Simulation summary

Ti2ZrNi4Sb4 (I-42m), +4.5% shear strain between [100] and [001]; HSE06; calculated bandgap 0.90 eV
Ac4 As1 Br2 H4 P1 (C2/m); TM; cell volume per atom 22.1 Å3/atom
Ag3 Cu1 Se6 Si2 (P1), external pressure of 1.5 GPa; PET-MAD-S 1.6 (machine-learned potential); frequency of the lowest Γ-point optical mode (negative values denote imaginary frequencies) 23.64 1/cm
Al2 As1 In3 P4 (Imm2); HLE16; directionally averaged hole effective mass (harmonic mean) 0.321 mₑ
Ag1 Sc2 Sn1 (Fm-3m); HSE06; calculated bandgap 0.00 eV
In2 La1 N4 Sc1 (Cmmm); WC; E_f -0.90 eV atom⁻¹
ordered Hf0.5Zr0.5Al2 (F-43m); LDA; average DOS within approximately ±0.2 eV of the Fermi level 0.353 states/eV per atom
1T-PtS2, shear strain of +2.25% between the [1-100] and [0001] directions; SevenNet-l3i5+D3(BJ) (machine-learned potential); strain energy per atom 0.798 meV atom⁻¹; τ 0.628 GPa
Nb1 O4 Tl3 (Imm2); GAM; directionally averaged hole effective mass (harmonic mean) 1.000 mₑ
1T-PtSe2 (P-3m1); LDA; average DOS within approximately ±0.4 eV of the Fermi level 0.255 states/eV per atom
CoNiGa2 (P4/mmm); r2SCAN+rVV10; total magnetic moment per atom 0.29 Bohr magnetons per atom
HgTe (C222); rVV10; average DOS within approximately ±0.4 eV of the Fermi level 0.098 states/eV per atom
Co4 Pt1 Ti1 (F-43m); PBEsol; average DOS within approximately ±0.2 eV of the Fermi level 1.497 states/eV per atom; near-EF spin polarization -70.88 %; Voigt–Reuss–Hill shear modulus 89.13 GPa; polycrystalline Young's modulus (Hill) 236.7 GPa; second-order elastic constant C11 339.3 GPa; second-order elastic constant C12 173.6 GPa
Al1 C2 Ta1 (P4/mmm), keeping the HfAlC2 lattice; SevenNet-0 (machine-learned potential) (remark: without LO-TO splitting); highest Γ-point phonon frequency 673 1/cm
Al1 Mo1 Rh2 (P4/mmm); PBEsol; cell volume per atom 13.7 Å3/atom
Rb1 Rh1 S2 (R3m); r²SCAN; directionally averaged hole effective mass (harmonic mean) 1.302 mₑ
Mn1 Pt2 (Immm); PBEsol+DMFT (remark: not the ground state); largest screened d-shell local moment in the paramagnetic phase 3.807 μB; largest unscreened (instantaneous) d-shell local moment 3.936 μB
ScZnAu4 (Cmmm); TM; average DOS within approximately ±0.2 eV of the Fermi level 0.467 states/eV per atom
CdHg4Se3Te2 (Cm); PBEsol; cell volume per atom 30.9 Å3/atom
Pd1 Pt6 Ti1 (P4/mmm), under biaxial strain of -1% in the (001) plane; mTASK; average DOS within approximately ±0.2 eV of the Fermi level 0.800 states/eV per atom
ordered Mg0.75Zn0.25Se (R-3m); PBEsol; effective mass of electrons 0.26 mₑ
B1 Lu1 Pt1 Rh2 (P4/mmm); HSE06; cell volume per atom 14.5 Å3/atom
Ni1 Pt2 Sc1 (P4/mmm); optPBE-vdW; second-order elastic constant C12 139.3 GPa; second-order elastic constant C13 135.8 GPa; second-order elastic constant C33 254.8 GPa; second-order elastic constant C44 96.68 GPa; maximum local spin moment 0.373 μB; isotropic Poisson ratio (VRH) 0.298
PbSi2CGe2 (P3m1), +1% biaxial strain in the (11-20) plane; r2SCAN+rVV10; cell volume per atom 20.5 Å3/atom